Computed values

formula; functional; remark; result
Nb3Ta on amorphous SiO2; r2SCAN; a learned potential made the glass; "Φ_m,eff 3.895 eV; vacuum WF of the gate electrode with the dielectric removed 3.839 eV"
crystalline Cr3Pt gate on a-HfO2; r2SCAN; "a learned potential made the glass; this method failed its lab check"; Φ_m,eff 4.239 eV
crystalline Ti3Ta gate on a-ZrO2; r2SCAN; "a learned potential made the glass; this method failed its lab check"; Φ_m,eff 3.541 eV
crystalline Al3Re gate on a-HfO2, with 4.5 interfacial O atoms per nm²; r2SCAN; "a learned potential made the glass; this method failed its lab check"; Φ_m,eff 3.672 eV
Hf3Nb gate on a-ZrO2; r2SCAN; "a learned potential made the glass; this method failed a lab check: effective work function on HfO₂"; Φ_m,eff 3.692 eV
Pt3Ru gate on a-HfO2; r2SCAN; "a learned potential made the glass; this method failed a lab check: effective work function on HfO₂"; Φ_m,eff 4.891 eV
crystalline TiWC2 gate on a-HfSiO4, with 4.5 interfacial O atoms per nm²; r2SCAN; "a learned potential made the glass; this method failed its lab check"; Φ_m,eff 4.225 eV
crystalline Mo3AlN4 on amorphous HfSiO4 with 4.5 O/nm² between them; r2SCAN; "a learned potential made the glass; this method failed its lab check"; Φ_m,eff 5.021 eV
Rh3Ir gate on a-ZrO2; r2SCAN; "a learned potential made the glass; this method failed a lab check: effective work function on HfO₂"; Φ_m,eff 4.799 eV
crystalline Sr on amorphous Al2O3; r2SCAN; "a learned potential made the glass; this method failed its lab check"; Φ_m,eff 3.245 eV
crystalline W3Mo on amorphous HfO2; r2SCAN; "a learned potential made the glass; this method failed its lab check"; Φ_m,eff 3.968 eV
HfPt gate on a-HfO2; r2SCAN; "a learned potential made the glass; this method failed a lab check: effective work function on HfO₂"; Φ_m,eff 3.587 eV
In3Be gate on a-ZrO2; r2SCAN; "a learned potential made the glass; this method failed a lab check: effective work function on HfO₂"; Φ_m,eff 3.785 eV
Cd gate on a-HfSiO4; r2SCAN; "a learned potential made the glass; this method failed a lab check: effective work function on HfO₂"; Φ_m,eff 4.041 eV
Cr3Ta gate on a-HfO2; r2SCAN; "a learned potential made the glass; this method failed a lab check: effective work function on HfO₂"; Φ_m,eff 3.867 eV
crystalline WZrN2 gate on a-HfSiO4; r2SCAN; "a learned potential made the glass; this method failed its lab check"; Φ_m,eff 4.712 eV
HfPt gate on a-ZrO2; r2SCAN; "a learned potential made the glass; this method failed a lab check: effective work function on HfO₂"; Φ_m,eff 3.747 eV
crystalline Ti3ZrN4 gate on a-ZrO2, with 4.5 interfacial O atoms per nm²; r2SCAN; "a learned potential made the glass; this method failed its lab check"; Φ_m,eff 4.526 eV
largely disordered Be3Al gate on a-HfSiO4, with 2 interfacial O atoms per nm²; r2SCAN; "a learned potential made the glass; this method failed its lab check"; Φ_m,eff 4.052 eV
Nb3Mo gate on a-ZrO2; r2SCAN; "a learned potential made the glass; this method failed a lab check: effective work function on HfO₂"; Φ_m,eff 3.941 eV
crystalline Zr on amorphous ZrO2 with 7 O/nm² between them; r2SCAN; "a learned potential made the glass; this method failed its lab check"; Φ_m,eff 3.492 eV
crystalline Pt3Mo gate on a-Al2O3, with 4.5 interfacial O atoms per nm²; r2SCAN; "a learned potential made the glass; this method failed its lab check"; Φ_m,eff 5.990 eV
Be3Al gate on a-ZrO2; r2SCAN; "a learned potential made the glass; this method failed a lab check: effective work function on HfO₂"; Φ_m,eff 3.641 eV
crystalline Ru3Ti gate on a-HfO2, with 7 interfacial O atoms per nm²; r2SCAN; "a learned potential made the glass; this method failed its lab check"; Φ_m,eff 4.790 eV
CdRu on amorphous Al2O3; r2SCAN; "a learned potential made the glass; this method failed a lab check: effective work function on HfO₂"; Φ_m,eff 3.897 eV
crystalline NbC on amorphous ZrO2; r2SCAN; "a learned potential made the glass; this method failed its lab check"; Φ_m,eff 4.108 eV
crystalline Hf gate on a-Al2O3, with 4.5 interfacial O atoms per nm²; r2SCAN; "a learned potential made the glass; this method failed its lab check"; Φ_m,eff 3.532 eV
TiZn gate on a-Al2O3; r2SCAN; "a learned potential made the glass; this method failed a lab check: effective work function on HfO₂"; Φ_m,eff 3.790 eV
Pd3Ag on amorphous SiO2; r2SCAN; a learned potential made the glass; "Φ_m,eff 4.592 eV; vacuum WF of the gate electrode with the dielectric removed 4.631 eV; work of separation W_sep without relaxation 0.392 J m⁻²"
crystalline Ni3Nb gate on a-Al2O3; r2SCAN; "a learned potential made the glass; this method failed its lab check"; Φ_m,eff 4.139 eV
Lu3Nb gate on a-HfO2; r2SCAN; "a learned potential made the glass; this method failed a lab check: effective work function on HfO₂"; Φ_m,eff 3.253 eV
largely disordered Tl3Hf gate on a-ZrO2; r2SCAN; "a learned potential made the glass; this method failed its lab check"; Φ_m,eff 3.778 eV